First-principles data

substitutional Al on Si site 1 (1 Ti and 4 Si neighbors) in layer 2 of the a-Ti$_{0.50}$Si$_{0.50}$/Si interface (sample 11) by a tunnelling model on r2SCAN (VASP, relaxed) => decimal logarithm of the specific contact resistivity in ohm cm² -8.90
B-on-Ge defect in atomic layer 2 (site 3, next to 1 Ge and 3 Si atoms) of the Si$_{0.5}$Ge$_{0.5}$/amorphous Ti$_{0.33}$(Si,Ge)0.67 junction, sample 1 by a tunnelling model on HSE06 + spin-orbit coupling => decimal logarithm of the specific contact resistivity in ohm cm² -9.38